| formula | symmetry | system | functional | remark | result |
|---|---|---|---|---|---|
| a-InGaZnO₄ (cooling rate 270 K/ps) | - | Zn atom (neighbours O at 1.89, 1.92, 2.15 and 2.38 Å; nearest metal Zn at 3.03 Å; 1.73 Å from the defect) at an O vacancy (charge +2; the missing O was bonded to 1 In, 1 Ga and 1 Zn; nearest metals Zn at 1.7 Å, In at 2.1 Å, Ga at 2.9 Å, Zn at 3.2 Å and Zn at 3.5 Å) | DFT-r2SCAN | not checked against measurements; a learned potential made the glass; includes a lasting rearrangement of the glass; without the cell's charged background, about 0.2 eV higher per unit of positive charge; with the core hole its sign may differ | Zn 1s BE shift (initial state only) vs. mean Zn BE of the defect-free film 0.83 eV; initial-state Zn 1s core-level shift (CLS) from the same atom's binding energy in the pristine structure 1.16 eV |
| alpha-quartz silicon(IV) oxide | P3₂21 | complex formed by an O interstitial and Si-site Sn, charge -2, atom: O with 2 Si at 1.81 to 1.90 Å, 1 Sn at 2.04 Å and 1 O at 2.25 Å, part of the defect | HSE06 ΔSCF on r2SCAN geometries | such values missed their lab check | O 1s binding energy shift with respect to the pristine bulk -3.80 eV |